Simulation summary

Calculations on neutral Hg on the Ir site in Ir₂HgO₆ in P-31m (relative to the pure elements, supercell of 27 atoms) with r2SCAN (remark: doubtful) yield a formation energy of 3.65 eV.
With r²SCAN+SOC, we obtain for a neutral interstitial H atom in Ba₅InAl₅ in P-6m2 (relative to the pure elements, supercell of 33 atoms) (remark: doubtful: it includes the strain energy of another functional's geometry) a formation energy of -0.54 eV.
Calculations on a neutral vacant Sn site (9-fold site) in Y₃NiSn₅ in P31m (relative to the pure elements, supercell of 27 atoms) with GAM (remark: doubtful: it includes the strain energy of another functional's geometry) yield a formation energy of 1.11 eV.
With HSE06, we obtain for a neutral Sc interstitial in ScGaO3 in R3 (40-atom cell, from the pure elements) (remark: doubtful: it includes the strain energy of another functional's geometry) a formation energy of 1.65 eV.
Calculations on a neutral In interstitial in BaZnIn in C2/m (24-atom cell, from the pure elements) with HSE06 (remark: doubtful: it includes the strain energy of another functional's geometry) yield a formation energy of 0.18 eV.
Calculations on a neutral Pt interstitial in La₂Pt₃InGa₄ in P-4m2 (relative to the pure elements, supercell of 30 atoms) with r2SCAN yield a formation energy of 0.58 eV.
Calculations on neutral Cl on the Br site in BaClBr in Pnma (relative to the pure elements, supercell of 24 atoms) with SevenNet-l3i5 (machine-learned potential) yield a formation energy of -0.39 eV.
With HSE06, we obtain for a neutral Sr vacancy (site 2 of 2) in NaSr2InBr6 in R3 (30-atom cell, from the pure elements) (remark: doubtful: it includes the strain energy of another functional's geometry) a formation energy of 5.53 eV.
With OFR2, we obtain for neutral Si on the Ni site in Mg₂Ni₃Si in R-3m (relative to the pure elements, supercell of 24 atoms) (remark: doubtful: it includes the strain energy of another functional's geometry) a formation energy of 0.54 eV.
Calculations on a neutral O interstitial in Y2ZrN3 in I4/mmm (30-atom cell, from the pure elements) with r²SCAN+D3(BJ)-ATM yield a formation energy of -1.60 eV.
Calculations on neutral Si on the Ga site (4-fold site) in La₂Pt₄Ga₃Si in P-4m2 (relative to the pure elements, supercell of 30 atoms) with SevenNet-0 (machine-learned potential) yield a formation energy of -0.33 eV.
With LDA, we obtain for a neutral interstitial N atom in Y₂RhGa₆ in P-3 (relative to the pure elements, supercell of 27 atoms) (remark: doubtful: it includes the strain energy of another functional's geometry) a formation energy of -0.30 eV.
With r²SCAN+SOC, we obtain for a neutral C vacancy in Nb4AuSiC2 in P-6m2 (32-atom cell, from the pure elements) a formation energy of 2.56 eV.
Calculations on a neutral H interstitial in ScGe2TaO8 in I-4m2 (24-atom cell, from the pure elements) with HSE06 (remark: doubtful: it includes the strain energy of another functional's geometry) yield a formation energy of 1.76 eV.
With r2SCAN, we obtain for a neutral vacant Sb site in Sr₂Au₂Sb in C2/m (relative to the pure elements, supercell of 30 atoms) a formation energy of 2.08 eV.
Calculations on a neutral Li interstitial in Mg3VO4 in P2/c (32-atom cell, from the pure elements) with rSCAN (remark: doubtful: it includes the strain energy of another functional's geometry) yield a formation energy of 5.72 eV.